First-principles data

We ran PBEsol + Landauer transport on Cl at the Σ3(111)[1-10] coherent twin boundary in fcc Rh (solute in place of Rh, solute density per area 5.33 nm⁻²) (remark: the same calculation in r2SCAN missed its lab check on pure metals' clean boundaries; may not be converged) and found that its ΔγGB (specific resistance change from the clean GB) is 0.29 fΩ m², its RA is 0.368 fΩ m², its R̄ is 44.8 % and its Landauer conductance per unit area is 1.216 ×10¹⁵ S/m².